{"compound": "2H-WSe2", "space_group": "P63/mmc", "system": "Pt substituting for W, 25% Pt", "method": "hybrid DFT (HSE06)", "calculated HOMO-LUMO energy gap ΔEHL [eV]": 0.000}
{"compound": "PdAuSn4", "space_group": "P4/mmm", "system": "Ga substituting for Sn, 1 in 16", "method": "DFT (r2SCAN)", "unit cell dimension a [Å]": 4.626, "c-axis length [Å]": 6.625, "avg. dopant–NN distance (10 neighbors) [Å]": 3.051, "relative variation of the volume per atom [%]": -1.492}
{"compound": "KNiAu3C6N6", "space_group": "P312", "method": "r²SCAN+rVV10", "largest atomic spin magnetic moment [μB]": 1.703}
{"compound": "CoPd4Pt4", "space_group": "Cm", "method": "OFR2", "net magnetic moment μ [μB/atom]": 0.43}
{"compound": "Li4BaBi2", "space_group": "R-3m", "system": "(11-20)-oriented surface, 12.1 Å film", "method": "PET-OMat-S+D3(BJ) (machine-learned potential)", "surface energy γ [J m⁻²]": 0.76}
{"compound": "CsLaTe2", "space_group": "R3m", "system": "(11-20)-oriented surface, 7.0 Å film", "method": "r²SCAN+SOC", "remark": "doubtful: it includes the strain energy of another functional's geometry", "surface energy γ [J m⁻²]": 0.46}
{"compound": "HfRhSi", "system": "(100) film, about 13 Å thick", "method": "DFT-PBEsol", "unit cell dimension a [Å]": 3.885, "b [Å]": 7.372, "nearest-neighbor distance averaged over all atoms [Å]": 2.488, "thickness between the outermost atoms [Å]": 12.13}
{"compound": "Y2BiO2", "space_group": "I4/mmm", "system": "Y-site In (InY), 1 in 10", "method": "r²SCAN+D3(BJ)-ATM", "substitution energy E_sub [eV]": 5.23}
{"compound": "V5W2Cr", "space_group": "I4/mmm", "system": "(100) surface, 8.5 Å film", "method": "DFT (r2SCAN)", "DOS within ~0.2 eV of EF [states/eV per atom]": 1.109}
{"compound": "Ga8P5Sb3", "space_group": "R3", "system": "neutral Ga monovacancy (VGa) (next to 2 P and 2 Sb), 32-atom cell", "method": "DFT (r2SCAN)", "average outward displacement of the defect's nearest neighbors [Å]": -0.109, "maximum host-atom displacement [Å]": 0.403}
{"compound": "HfPt3Pd4", "space_group": "Immm", "system": "(100)-oriented surface, 9.8 Å film", "method": "hybrid DFT (HSE06)", "calculated VBM–CBM gap [eV]": 0.00}
{"compound": "Cs2CuBrCl6", "space_group": "I4/mmm", "system": "Se substituting for Br, 1 in 4", "method": "MACE-MPA-0 (machine-learned potential)", "substitution energy E_sub [eV]": -0.61}
{"compound": "LaIr2GaGe", "space_group": "P4/nmm", "method": "DFT-PBEsol", "DOS within ~0.2 eV of EF [states/eV per atom]": 0.616, "Voigt–Reuss–Hill shear modulus [GPa]": 44.90, "E_VRH [GPa]": 123.1, "second-order elastic constant C11 [GPa]": 201.8, "second-order elastic constant C12 [GPa]": 145.8, "second-order elastic constant C13 [GPa]": 127.9}
{"compound": "RaCoO6At", "space_group": "P312", "method": "HSE12", "calculated VBM–CBM gap [eV]": 3.17}
{"compound": "Y2AuSi2", "space_group": "P4/mbm", "system": "(100)-oriented surface, 6.8 Å film", "method": "DFT (r2SCAN)", "nearest-neighbor distance averaged over all atoms [Å]": 2.649, "vertical distance between the film's topmost and bottommost nuclei [Å]": 5.611, "shortest interatomic distance d_min [Å]": 2.406}
{"compound": "Ta2NbVN4", "space_group": "P-6m2", "system": "N-site O (O_N) (next to 3 Ta and 3 V), 1 in 16", "method": "WC", "remark": "doubtful: it includes the strain energy of another functional's geometry", "substitution energy E_sub [eV]": -0.99}
{"compound": "Ga8P2As3Sb3", "space_group": "Pm", "system": "neutral Ga monovacancy (VGa) (site 4 of 8), 32-atom cell, from the pure elements", "method": "DFT (r2SCAN)", "remark": "doubtful", "formation energy [eV]": 2.91}
{"compound": "Pt3Ni7", "space_group": "Pmm2", "method": "DFT-PBEsol", "DOS within ~0.2 eV of EF [states/eV per atom]": 1.598, "electron spin polarization in an energy window around EF [%]": -59.78, "Voigt–Reuss–Hill shear modulus [GPa]": 91.20, "E_VRH [GPa]": 242.8, "largest atomic spin magnetic moment [μB]": 0.710, "Hill-averaged Poisson ratio": 0.331}
{"compound": "Mn2Au3Al", "space_group": "P4mm", "method": "MACE-MPA-0 (machine-learned potential)", "remark": "without LO-TO splitting", "maximum zone-center phonon frequency (no LO-TO splitting) [cm^-1]": 238}
{"compound": "Cs2UBr6", "space_group": "Fm-3m", "system": "neutral Cs vacancy, 36-atom cell", "method": "SOGGA", "net spin magnetization integrated over the cell [μB]": 6.998, "largest atomic spin magnetic moment [μB]": 1.858}
{"compound": "Sc5CoNi4", "space_group": "P4/mmm", "system": "(110)-oriented surface, 4.4 Å film", "method": "DFT (r2SCAN)", "net magnetic moment μ [μB/atom]": 0.01}
{"compound": "PtSn2Nb2S10", "space_group": "Cm", "system": "two-dimensional structure, 2 layers", "method": "rVV10", "remark": "doubtful", "conduction band minimum below the vacuum level [eV]": 5.87}
{"compound": "SrThCl6", "space_group": "R-3", "system": "(10-10) surface, 9.8 Å film", "method": "hybrid DFT (HSE06)", "calculated direct band gap [eV]": 4.268}
{"compound": "Ga3Al4As2Sb5", "space_group": "P1", "method": "r²SCAN0", "calculated max. energy gap near EF [eV]": 2.048, "calculated HOMO-LUMO energy gap ΔEHL [eV]": 2.048}